We ran MACE-MPA-0 (machine-learned potential) on a neutral vacancy on the aluminum sublattice in MnFe₂Al in Immm, #71 (under +0.75% of biaxial strain in the (100) plane ({110} on the underlying cubic axes), 32-atom cell, from the pure elements) and found that its formation energy is 3.00 eV.

When a neutral vacancy on the nickel sublattice in pyrite-type NiS₂ (24-atom cell, Ni-rich) is calculated with MACE-MPA-0 (machine-learned potential), the formation energy is 0.71 eV.

We ran PET-MAD-S 1.6 (machine-learned potential) on a neutral vacancy on the nitrogen sublattice (site 2 of 2) in δ-MoN in P6₃mc, #186 (32-atom cell, N-rich) and found that its formation energy is 2.22 eV.

We ran PET-MAD-S 1.6 (machine-learned potential) on a neutral vacancy on the tantalum sublattice in WC-type TaC (36-atom cell, Ta-rich) and found that its formation energy is 3.81 eV.

When the neutral zinc self-interstitial in ScZnSi in P6̄m2, #187 (36-atom cell, from the pure elements) is calculated with PBE (remark: doubtful), the formation energy is 1.80 eV.

When a neutral vacancy on the lithium sublattice (site 2 of 3) in Li₂MgSi in P4̄3m, #215 (32-atom cell, from the pure elements) is calculated with PBE (remark: doubtful: it includes the strain energy of another functional's geometry), the formation energy is 0.65 eV.

When neutral interstitial hydrogen in MgCdZnO₃ in Cm, #8 (under +1% of biaxial strain in the (11-20) plane, 24-atom cell, from the pure elements) is calculated with MS2 (remark: doubtful: it includes the strain energy of another functional's geometry), the formation energy is 1.38 eV.

When a neutral iridium-on-nickel antisite defect in IrNiAs in P4/nmm, #129 (24-atom cell, from the pure elements) is calculated with PBEsol, the formation energy is 1.32 eV.

When a neutral vacancy on the barium sublattice in Ba₂N in R3̄m, #166 (36-atom cell, Ba-rich) is calculated with PET-OMat-S (machine-learned potential), the formation energy is 0.62 eV.

When a neutral Al vacancy in Pt5AlP in P4/mmm (28-atom cell, from the pure elements) is calculated with PET-OMat-S (machine-learned potential), the formation energy is 3.14 eV.

We ran PBEsol on a neutral tantalum-on-silicon antisite defect (next to 3 Nb, 9 Si and 2 Ta) in Ta₂NbSi₆ in C222, #21 (36-atom cell, from the pure elements) and found that its formation energy is 2.29 eV.

We ran MACE-MPA-0 (machine-learned potential) on neutral interstitial oxygen in AlB2-type TiB₂ (24-atom cell, Ti-rich) and found that its formation energy is 1.78 eV.

We ran SevenNet-0 (machine-learned potential) on a neutral vacancy on the scandium sublattice in YScInN₃ in Imm2, #44 (30-atom cell, from the pure elements) and found that its formation energy is 6.23 eV.

We ran LDA on a neutral arsenic-on-phosphorus antisite defect (site 1 of 2) in Ga₆P₂As₃Sb in P3m1, #156 (36-atom cell, from the pure elements) (remark: doubtful: it includes the strain energy of another functional's geometry) and found that its formation energy is 0.05 eV.

When a neutral Sr interstitial in PbSb2O6-type SrSb2O6 in P-31m (27-atom cell, from the pure elements) is calculated with PW91 (remark: doubtful: it includes the strain energy of another functional's geometry), the formation energy is -0.34 eV.

When a neutral gallium-on-aluminum antisite defect in Cu₂AlGaO₄ in P3̄m1, #164 (32-atom cell, from the pure elements) is calculated with MS2 (remark: doubtful: it includes the strain energy of another functional's geometry), the formation energy is 2.98 eV.

We ran r2SCAN on neutral interstitial hydrogen in B20 NiSi in P2₁3, #198 (32-atom cell, Si-rich) and found that its formation energy is 1.72 eV.

When a neutral vacancy on the silicon sublattice (site 3 of 5) in GeSi₅C₆ in P3m1, #156 (48-atom cell, from the pure elements) is calculated with PBEsol+D3(BJ) (remark: doubtful: it includes the strain energy of another functional's geometry), the formation energy is 7.53 eV.

When a neutral tin-on-germanium antisite defect in SnGe in F4̄3m, #216 (32-atom cell, Sn-rich) is calculated with PBE, the formation energy is 0.14 eV.

We ran PBE+D3(BJ) on a neutral aluminum-on-gallium antisite defect (site 3 of 3) in Ga₃AlO₆ in R3, #146 (40-atom cell, from the pure elements) (remark: doubtful: it includes the strain energy of another functional's geometry) and found that its formation energy is -2.83 eV.

We ran PBE+D3(BJ) on a neutral vacancy on the antimony sublattice in In₂GaAs₂Sb in P3̄m1, #164 (under -0.8% of biaxial strain in the (0001) plane (on the ordered crystal's own axes), 24-atom cell, from the pure elements) (remark: doubtful: it includes the strain energy of another functional's geometry) and found that its formation energy is 0.49 eV.

When a neutral vacancy on the aluminum sublattice in LiAlSe₂ in R3̄m, #166 (28-atom cell, from the pure elements) is calculated with MS2 (remark: doubtful: it includes the strain energy of another functional's geometry), the formation energy is 4.96 eV.

When a neutral As vacancy (site 3 of 5) in Ga4AlAs5 in Cm (30-atom cell, from the pure elements) is calculated with PBE+D3 (remark: doubtful: it includes the strain energy of another functional's geometry), the formation energy is 3.64 eV.

We ran PBE on a neutral titanium-on-niobium antisite defect in TiNbSi₄ in F222, #22 (36-atom cell, from the pure elements) (remark: doubtful: it includes the strain energy of another functional's geometry) and found that its formation energy is -0.10 eV.

We ran r2SCAN on a neutral vacancy on the fluorine sublattice in LaH₂F in P6/mmm, #191 (32-atom cell, from the pure elements) and found that its formation energy is 6.66 eV.

When a neutral S-on-Sn antisite (site 2 of 2) in Sn2PtSSe5 in P3m1 (36-atom cell, from the pure elements) is calculated with r2SCAN (remark: doubtful: it includes the strain energy of another functional's geometry), the formation energy is 2.63 eV.

When a neutral titanium-on-tantalum antisite defect in TiTaC₂ in R3̄m, #166 (28-atom cell, from the pure elements) is calculated with PET-OMAD-S (machine-learned potential), the formation energy is -0.49 eV.

When a neutral vacancy on the silicon sublattice (site 9 of 9) in GeSi₃ in P3m1, #156 (36-atom cell, Si-rich) is calculated with PBE (remark: doubtful: it includes the strain energy of another functional's geometry), the formation energy is 2.37 eV.

We ran SevenNet-l3i5+D3(BJ) (machine-learned potential) on a neutral selenium-on-tellurium antisite defect (site 5 of 5) in Sb₆Se₄Te₅ in P1, #1 (30-atom cell, from the pure elements) and found that its formation energy is -0.38 eV.

When a neutral vacancy on the scandium sublattice in rocksalt ScN (32-atom cell, Sc-rich) is calculated with PET-OMat-S (machine-learned potential), the formation energy is 8.93 eV.

We ran PBEsol on neutral interstitial lithium in rocksalt NaF (32-atom cell, F-rich) and found that its formation energy is 2.03 eV.

When a neutral titanium-on-hafnium antisite defect in HfTiN in Cmmm, #65 (24-atom cell, from the pure elements) is calculated with LDA (remark: doubtful: it includes the strain energy of another functional's geometry), the formation energy is 0.18 eV.